1. SiF3-NHSiH3 + H3PO4 reaction in water (Si–N bond breaking, silicon nitride cluster model), associative attack at 1 molar etchant, with 3 more water molecules included explicitly: r2SCAN-D4/SMD//B3LYP-D4 (remark: this method missed its lab check; the change with temperature is unreliable; ωB97M-V's Si-N barriers are far below those from measured etch rates) log10 of the Eyring rate per bond in s⁻¹ (80 °C, 1 mol/L of etchant) 7.4, log10 of the Eyring rate per bond in s⁻¹ (160 °C, 1 mol/L of etchant) 6.5
2. RhCl(PF3)2* dissociation to Rh(PF3)2* + Cl* at the (111) surface of rhodium: rev-vdW-DF2 (remark: it probably has a faster way to split) Rh-Cl distance in the transition state (breaking bond) 3.15 Å, magnitude of the transition state's imaginary frequency (rigid slab) 26 cm-1, net Bader charge on the adsorbate in the transition state -0.39 e, zero-point correction to the forward barrier 0.00 eV
3. CCCHCHCCC adsorbed on Mo(110): optB88-vdW//rev-vdW-DF2 (remark: the same calculation in rev-vdW-DF2 missed its lab check) formation energy (against CH4(g) and H2(g)) 6.28 eV
4. GeSi3 (P-4m2), Ta on Si's site, an ordered alloy, on the 2g site with 2 Si + 2 Ge neighbours at a mean 2.38 Å, with the pure elements as reservoirs: HSE06 (remark: a hybrid suits this metal reservoir poorly; not checked against measurements) formation energy with Fermi level in mid gap 3.46 eV, most stable charge with Fermi level in mid gap 0.00 e, formation energy with Fermi level at valence band top (charge +1) 3.10 eV, formation energy with Fermi level at valence band top (charge 0) 3.46 eV, formation energy with Fermi level at valence band top (charge -1) 4.17 eV
5. 2H-molybdenum diselenide, N_i defect: HSE06 distance from the N atom to its nearest neighbour, Se (charge 0) 1.85 Å, distance from the N atom to its nearest neighbour, Se (charge -1) 1.85 Å
6. the gas-phase reaction La(iPrCp)3 + NH3 → La(iPrCp)2(NH2) + iPrCpH: ωB97M(2)//PBE0-D3(BJ) (remark: not checked against measurements; the saddle lies below the separated products; the barrier from the reactants' complex may be much higher) activation enthalpy at 298 K (one step, from separated reactants) 96.8 kJ/mol
7. corundum-type gallium oxide, P_O defect: DD-RSH-CAM (remark: the host's gap may be too wide; this method missed its lab check) transition level above valence band (+3/+1) 3.88 eV, transition level below conduction band (+3/+1) 2.02 eV, transition level above valence band (+1/-1) 4.29 eV, transition level below conduction band (+1/-1) 1.61 eV
8. monoclinic hafnium oxide (No. 14), Mo_i defect, spin-polarized, total moment 1 μB at charge state +1 and 0 μB at charge state 0: HISS (remark: the spin is unsure; such barriers missed their lab check, and real ones can be far lower) classical capture barrier from the configuration-coordinate curves (electron capture at charge +1) 0.09 eV, Marcus capture barrier (electron capture at charge +1) 0.07 eV
9. SiCl2N(CH3)2 adsorbed on Ru/Si-terminated CsCl-type RuSi(110): optB88-vdW//rev-vdW-DF2 (remark: the same calculation in rev-vdW-DF2 missed its lab check) formation energy (against CH4(g), NH3(g), SiH4(g), HCl(g) and H2(g)) -2.06 eV
10. gaseous SnClBr, name: bromochlorotin: ωB97M-V//ωB97X-D3(BJ) Sn 5p share of the extra electron's orbital in the relaxed anion 87 %, Br 4p share of the extra electron's orbital in the relaxed anion 6 %, Cl 3p share of the extra electron's orbital in the relaxed anion 5 %, root-mean-square radius of the extra electron's orbital in the relaxed anion 2.1 Å
11. wurtzite-structure AlN with 16.7% of its cation sites occupied by Cr, zero stress, one Al40Cr8N48 special quasirandom structure (SQS): r2SCAN+rVV10 (remark: this method missed its lab check; the gap is narrow, which makes responses unsure) electromechanical coupling kt² 7.5 %
12. AlN(10-10) with each surface Al terminated by one F and each surface N by one H, etch step *AlF + *NH + HF(g) → *AlF-F + *NH-H (HF splitting its H-F bond over AlF and NH), lateral cell size: 0.93 nm²: HSE06-D3(BJ)//r2SCAN+rVV10 theoretical gap of the thin slab with its surface states (before the step) 6.05 eV, highest occupied level of the slab (before the step, relative to vacuum) -9.18 eV, lowest unoccupied level of the slab (before the step, relative to vacuum) -3.14 eV, theoretical gap of the thin slab with its surface states (at the transition state) 6.05 eV, theoretical gap of the thin slab with its surface states (with the products adsorbed) 6.04 eV
13. gaseous TiCl3(NHtBu), name: (tert-butylamido)trichlorotitanium: binary-encounter-Bethe (BEB) theory on Hartree-Fock orbitals with an ωB97M-V threshold (remark: not checked against measurements; Hartree-Fock's electronic state may differ from DFT's) electron-impact ionization rate coefficient (Maxwellian electrons, kT = 2 eV) 3.2e-16 m³/s, electron-impact ionization rate coefficient (Maxwellian electrons, kT = 3 eV) 3.3e-15 m³/s, electron-impact ionization rate coefficient (Maxwellian electrons, kT = 5 eV) 2.6e-14 m³/s, electron-impact ionization rate coefficient (Maxwellian electrons, kT = 10 eV) 1.5e-13 m³/s
14. Co substituting for Si at the B20 CoSi(001)/Ti-terminated TiN(111) coincidence interface, substituting on the most compressed Si site, one antisite atom per 1.15 nm², matched at 6:15 surface cells, rotated by 0°, TiN strained by 1.5% and -2.4%: r2SCAN (remark: not checked against measurements; an idealized interface, with no sites tried inside the TiN; the host has moments that may be an artifact; the interface was relaxed in a higher electronic state) segregation energy from a substitutional site in bulk CoSi (negative if bound) -0.06 eV
15. beryllium-doped Hf0.5Zr0.5O2 in the polar Pca2_1 phase, Be on 3.12% of cation sites with compensating V_O on 1.56% of O sites, (111) layer strained biaxially by -2%, random alloy modelled by a single Zr16Hf15BeO63 SQS, no domain walls, long axis as 1 and polarization direction as 3, fluorite taken as the nonpolar reference: PBEsol (remark: not checked against measurements) piezoelectric constant d33,f of a clamped film (along its normal) -3.15 pm/V
16. antipolar orthorhombic (Pbca) HfO2 doped with 18.8 cat.% Ce, zero stress, one Hf26Ce6O64 special quasirandom structure (SQS): r2SCAN shortest edge of the pseudocubic cell 5.105 Å, middle edge of the pseudocubic cell 5.146 Å, longest edge of the pseudocubic cell 5.286 Å
17. Hf2P (No. 58): rev-vdW-DF2 (remark: not checked against measurements) harmonic enthalpy of formation at 298 K (from solid Hf and black phosphorus) -1.021 eV/atom
18. a (100) superlattice of rutile TiO2 and ZrO2, 2 and 2 cation planes in turn, stress-free, space group Pc, the ideal rutile cell's axes: PBEsol (remark: not checked against measurements; the cell is polar, so this may be a frozen ferroelectric's response; undoped rutile TiO2 comes out much too soft) ionic polarization from formal charges 23.4 μC/cm²
19. adsorbed H2 on Ru(0001) with preadsorbed O at 7.9 atoms/nm², periodic surface cell of 1.02 square nanometres: optB88-vdW//rev-vdW-DF2 (remark: the same calculation in rev-vdW-DF2 missed its lab check on clean surfaces) adsorption energy (negative if bound) -0.26 eV
20. a-Si3N4 surface bearing 4.3 NH2 groups and 4.3 NH groups per nm², reaction N-H* + RuCpEt(CO)2 → N-RuEt(CO)2* + CpH (RuCpEt(CO)2 = dicarbonyl(cyclopentadienyl)(ethyl)ruthenium) at a full inhibitor layer of acetylacetone (enol) (bound by Hacac + NH2* → C5H7O2* + NH3; 3.4 per nm²), less one molecule per cell,, at a gas pressure of 10 Pa, in a 1.16 nm² simulation cell: transition-state theory on r2SCAN+rVV10 (remark: not checked against measurements; an unconfirmed saddle; its edge-sharing tetrahedra may be unusually reactive; one patch of a glass that a learned potential made; the separated products may be too high; the slab has a lower form; with estimated vibrations) log10 of the net rate per site in s⁻¹, ignoring competing reactions (150 °C) -21.2, log10 of the net rate per site in s⁻¹, ignoring competing reactions (250 °C) -17.5, log10 of the net rate per site in s⁻¹, ignoring competing reactions (350 °C) -14.9
21. Y2MgGe2 (No. 127), crystal structure from r2SCAN: LAK ballistic conductance per area (across the (001) plane) 0.262 ×10¹⁵ S/m², ballistic conductance per area (across the (100) plane) 0.176 ×10¹⁵ S/m², ballistic conductance per area (across the (110) plane) 0.166 ×10¹⁵ S/m², ballistic conductance per area (across the (101) plane) 0.253 ×10¹⁵ S/m², ballistic conductance per area (across the (111) plane) 0.243 ×10¹⁵ S/m²
22. non-crystalline In-Ga oxide of metal composition In:Ga = 1:1, Ga atom (bonded to 5 O; 3.83 Å from the defect) at an O vacancy holding two H (charge +2; as one H on metal and a hydroxyl; the missing O was bonded to 1 In and 2 Ga; nearest metals Ga at 1.6 Å, In at 2.1 Å, Ga at 2.7 Å, Ga at 3.0 Å and In at 3.2 Å): r2SCAN (remark: such values missed their lab check; a learned potential made the glass) quadrupole coupling C_Q of ⁷¹Ga -16.0 MHz, field-gradient asymmetry η 0.75
23. gas-phase dissociative electron attachment e⁻ + Mo(NtBu)Br → MoBr + NtBu⁻: PBE0-D3(BJ)//ωB97X-D3(BJ) (remark: not checked against measurements) thermochemical threshold energy at 0 K 4.24 eV
24. N on O's site in amorphous In-Ga-Zn oxide (In:Ga:Zn = 4:1:1), at an O site originally bonded to Zn at 2.02 Å, In at 2.16 Å, In at 2.16 Å, In at 2.39 Å, Fermi level at the conduction band minimum, against ½N2 and ½O2: DD-PBE0 (remark: a learned potential made the glass; not checked against measurements, and a related check on crystals missed; a single hole may be bound too weakly; one site in one model) formation energy (charge 0) 4.73 eV